We ran CCSD(T)//ωB97X-D3(BJ) on H atom loss from gaseous AlH2(NH2) to form AlH(NH2) (remark: not checked against measurements) and found that its bond cleavage energy at 0 K is 3.66 eV.

When the reaction BuSH → SBu* + H* (by S-H scission, opening one of the surface's Si-N bonds; BuSH = butanethiol) on β-Si3N4(0001) with 6.0 OH and 6.0 NH per nm² (1.50 nm² cell) is calculated with r2SCAN+rVV10 (remark: not checked against measurements; the slab has a lower form), the ΔEr for forming the adsorbed products from the non-interacting reactants is 1.03 eV.

When gaseous NiHBr⁻ (anion of: bromohydridonickel) is calculated with ωB97M-V//ωB97X-D3(BJ), the spin multiplicity of the ground state is 2.

We ran LDA on polar orthorhombic (Pca21) ZrO2 with Sn on 3.12% of the cation sites and uncompensated vacancies on 3.12% of the O sites (stress-free, one quasi-random Zr31SnO62 cell, single domain, axis 1 the long one and 3 along the polarization as counted from fluorite) (remark: not checked against measurements) and found that its elastic constant C44 is 82 GPa, its elastic constant C55 is 86 GPa and its elastic constant C66 is 114 GPa.

When the dissociation of adsorbed CH3C(C)C(C)CH3 into 2 adsorbed CH3CC on Ru/Si-terminated CsCl-type RuSi(110) is calculated with RPBE//rev-vdW-DF2, the activation energy (Ea) relative to the adsorbed reactant state is 1.80 eV.

When NCCN(a) → CCN(a) + N(a) on the Rh(211) facet is calculated with RPBE//rev-vdW-DF2, the activation energy (Ea) relative to the adsorbed reactant state is 0.54 eV.

We ran ωB97X-D3(BJ) on gaseous Fe(iPr-amd)⁺ (quintet, cation of: (N,N'-diisopropylacetamidinato)iron) and found that its zero-point energy is 6.699 eV.

We ran r2SCAN on r2SCAN+rVV10 geometries on a Si atom (in H3NSi3; bonded to H and N, and to 2 Ru of the surface; one of 2 alike) of reacted trisilylamine (split into H6NSi3 (on Ru) and 3 × H (on Ru)) on bare Ru(0001) (coverage 0.99 per nm²) (remark: other products may be lower) and found that its ground-state Bader charge of Si is 2.02 e, its Bader charge on core-ionised Si, counting the hole's positive charge is 1.09 e and its adsorbate's uptake of Bader electrons in response to core ionisation (overstates the charge transfer) is 1.58.

We ran ωB97M-V//ωB97X-D3(BJ) on the EI fragmentation pathway RhO + e⁻ → Rh⁺ + O + 2e⁻ (gas phase) (remark: not checked against measurements; unsure, as CCSD(T) disagrees; an atom's spin-orbit lowering may be too small) and found that its thermochemical threshold at 0 K is 11.16 eV.

When CH3CH(CH3)CH3(ads) → CH3CH(CH2)CH3(ads) + H(ads) on Al-terminated γ-TiAl(110) is calculated with optB88-vdW//rev-vdW-DF2 (remark: the same calculation in rev-vdW-DF2 missed its lab check), the activation energy (Ea) relative to the adsorbed reactant state is 1.62 eV and the Ea,app (from the gas-phase reactant) is 1.21 eV.

We ran r2SCAN+rVV10 on monoclinic (P21/c) ZrO2 with La on 3.12% and Gd on 3.12% of cation sites and compensating vacancies on 1.56% of O sites (relaxed lattice parameters and positions (zero stress), one Zr30LaGdO63 SQS, no configurational averaging) and found that its theoretical density is 5.906 g/cc and its effective polar phonon wavenumber is 337 cm-1.

When the intermediate in the aqueous cleavage of the Si-H bond of Si(OSiH3)3-H (a cluster model of silicon's native oxide) by water (helped by F⁻) (3 further explicit waters, etchant at 1 mol/L, associative path; at this point: adduct) is calculated with B3LYP-D4/C-PCM, the length of the Si–H bond to the leaving group is 1.481 angstrom.

When the gas-phase electron-impact dissociative ionization e + MgH2 → MgH⁺ + H + 2e is calculated with r2SCAN-D4//ωB97X-D3(BJ) (remark: not checked against measurements), the thermochemical threshold at 0 K is 9.93 eV.

We ran HSE06-D3(BJ)//r2SCAN+rVV10 on the etch step CHF3(g) → CF2 (near the surface, with no covalent bond to it) + F (on 1 Sn) + H (on 1 O) (CHF3 breaking its C-F bond) on clean (110) face of SnO2 in the tetragonal rutile structure (1.29 nm² surface cell) (remark: not checked against measurements; sensitive to the slab's thickness; the product is barely a minimum) and found that its Ea (reverse) is 0.07 eV.

When N_O in amorphous In-Ga-Zn-O (In:Ga:Zn = 4:1:1) (charge +1, as N bonded to an O, with O bonded to In at 2.09 Å, In at 2.29 Å, and N bonded to In at 2.15 Å, In at 2.23 Å, In at 2.23 Å) is calculated with r2SCAN (remark: a learned potential made the glass), the interatomic distance of the O–N bond is 1.496 angstrom, the highest harmonic LVM wavenumber of the defect in a rigid host is 809 cm-1, the net charge on that O (Bader partitioning) is -0.85 e and the net charge on that N (Bader partitioning) is -0.89 e.

We ran ωB97X-D3(BJ) on gaseous Mo(CO)3(CNMe)⁻ (doublet, anion of: tricarbonyl(methyl isocyanide)molybdenum) and found that its Hirshfeld charge of the molybdenum atom is 0.19 e, its minimum Hirshfeld charge on a single CO ligand is -0.30 e, its Hirshfeld charge of the most positive CO ligand is -0.29 e, its Hirshfeld charge on the methyl isocyanide ligand is -0.30 e, its Hirshfeld spin density on Mo is 0.36 and its lowest Hirshfeld ligand spin population ρs(CO) is -0.02.